DFT results

Formula, Space group, System, Theory, Remark, CBM effective mass [m0]
Al2InSb3, No. 1, "ε_[001] = +1.5%, uniaxial", r2SCAN, doubtful, 0.17